DFT results

Formula	Space group	System	Method	Remark	Result
orthorhombic BaAg5Ga2(010)	Immm, No. 71	7.5 Å film	WC	doubtful	density of states within about 0.2 eV of the Fermi level 0.442 states/eV per atom
tetragonal NbCu2(110)	I4/mmm, No. 139	9.6 Å film	DFT (PBEsol)	-	density of states within about 0.2 eV of the Fermi level 0.735 states/eV per atom
In6GaBi2	-	(001) film, about 8 Å thick (on the ordered crystal's own axes), with Hg for the outermost In	AM05	doubtful	density of states within about 0.2 eV of the Fermi level 0.483 states/eV per atom
TiTa8	I4/mmm	-	r²SCAN+SOC	-	density of states within about 0.2 eV of the Fermi level 1.484 states/eV per atom
orthorhombic GeSi3C3Sn	Amm2, No. 38	-	r2SCAN meta-GGA	-	density of states within about 0.2 eV of the Fermi level 0.081 states/eV per atom
rhombohedral Al2AsSb(010)	R-3m, No. 166	3.8 Å film	DFT (PBEsol)	doubtful	density of states within about 0.2 eV of the Fermi level 0.188 states/eV per atom
trigonal Ag4CuIn3(11-20)	P3m1, No. 156	7.7 Å film	HSE06 hybrid DFT	doubtful	density of states within about 0.2 eV of the Fermi level 0.317 states/eV per atom
cubic CrAl12(001)	Im-3, No. 204	7.5 Å film	rMS-RPBEl	-	density of states within about 0.2 eV of the Fermi level 0.375 states/eV per atom; largest spin moment on one atom 2.288 μB
orthorhombic Sb4SeTe5	Imm2, No. 44	-	HSE06 hybrid DFT	-	density of states within about 0.2 eV of the Fermi level 0.581 states/eV per atom
NbNi2Sn	Fm-3m	(110) surface, 10.8 Å film	r2SCAN meta-GGA	-	density of states within about 0.2 eV of the Fermi level 0.531 states/eV per atom
Sn3BiTe4	R-3m	(10-10) surface, 6.6 Å film	SOGGA	-	density of states within about 0.2 eV of the Fermi level 0.318 states/eV per atom
tetragonal HfPd4Zn5	P4/mmm, No. 123	-	HSE06 hybrid DFT	-	density of states within about 0.2 eV of the Fermi level 0.296 states/eV per atom